Simulation summary

Q: What does transition-state theory on r²SCAN+rVV10 (no better than guessing on published processes) give for the initial uptake of tetrakis(dimethylamido)hafnium with no inhibitor on a-WO3 vs. a-HfO2 substrate pair (the former modeling W native oxide with 4.1 OH/nm², the latter with 6.7 OH/nm²) (precursor at 10 Pa) (remark: this method missed its lab check on sticking probabilities; first steps on ideal surfaces, not a film's selectivity; one patch of a glass that a learned potential made; this approach missed its lab check on selectivity; uptake on oxidised W may be too high)?
A: The decimal log of the ratio of uptake rates on oxidized W and on HfO2 at 150 °C is 0.0, the decimal log of the ratio of uptake rates on oxidized W and on HfO2 at 250 °C is 0.0 and the decimal log of the ratio of uptake rates on oxidized W and on HfO2 at 350 °C is 0.0.